DFT results

an O vacancy next to 2 substitutional N on 2 neighboring O sites, near the interface of amorphous HfO$_2$ on amorphous In$_2$O$_3$ (0.6 Å into the a-In$_2$O$_3$ from interface 1) was studied in DFT-r2SCAN (remark: one site in one model; a metastable level in HSE06; the glass itself may hold the carrier; includes a wider rearrangement of the stack; an unsure charge correction; the same calculation in HSE06 missed its lab check), where its E$_t$ − E$_v$ (+6/+5), a-In$_2$O$_3$ equals 0.99 eV.